Simulation summary

Crystal  System  Functional  Remark  Log10 of the gas pressure in bar (25 °C)  Log10 of the gas pressure in bar (100 °C)  Log10 of the gas pressure in bar (400 °C)
an extra F atom in amorphous TaN  mean over cells, most stable site half filled in equilibrium with ideal F2 gas  r2SCAN meta-GGA  not checked against measurements; a most stable site has a host atom moved to another place, and a lower one may have been missed; a learned potential made the glass  -132.9  -104.5  -54.3